DFT results

NaAsSeS in Cc by DD-r²SCANH with spin-orbit coupling → DD-r²SCANH direct–fundamental gap difference Eg,dir − Eg 0.00 eV